Calculated properties

With optB88-vdW//rev-vdW-DF2, we obtain for NH3 on Ru(0001) + 1.9 Me-amd/nm² precoverage (1.59 nm² cell, Me-amd: N,N'-dimethylacetamidinate) (remark: the same calculation in rev-vdW-DF2 missed its lab check on clean surfaces; the clean surface's cell may differ in width) a change in adsorption energy relative to the clean surface (positive = weaker binding) of 0.21 eV.